DFT results

intermetallic CaGa3Al (space group I4mm, no. 107) by SevenNet-0 (machine-learned potential) -> energy of formation -0.35 eV per atom
CsTbS2 (space group P63/mmc) by DFT-r2SCAN -> energy of formation -2.19 eV per atom
La4NAsSb2 (space group P2/m, no. 10) by PET-OMAD-S (machine-learned potential) -> energy of formation -1.12 eV per atom
Na2YAgBr6 (sodium yttrium silver bromide) (space group R3, no. 146) by DFT-r2SCAN -> energy of formation -1.78 eV per atom
Ti4InC2As (space group P-6m2, no. 187) by r2SCAN-L -> energy of formation -0.86 eV per atom
Mn2RhB2 (space group Cmmm) by MACE-MPA-0 (machine-learned potential) (remark: doubtful: it relaxed to a cell whose proportions differ from the given one's by over 8%) -> energy of formation -0.41 eV per atom
RaAuSF (space group P4/nmm, no. 129) by DFT-PBEsol -> energy of formation -1.85 eV per atom
MgSe2 (magnesium selenide) (space group Pnnm, no. 58) by r2SCAN+rVV10 -> energy of formation -0.96 eV per atom
LaPtGe2Al (space group I4mm, no. 107) by DFT-r2SCAN -> energy of formation -0.86 eV per atom
intermetallic Ir3SnPb2 (space group R32, no. 155) by PET-OMAD-S (machine-learned potential) -> energy of formation 0.14 eV per atom
intermetallic MnCoNiCd (space group F-43m, no. 216) by DFT-r2SCAN -> energy of formation 0.06 eV per atom
SrPbTi2SnO8 (space group Cm, no. 8) by DFT-PBEsol -> energy of formation -2.51 eV per atom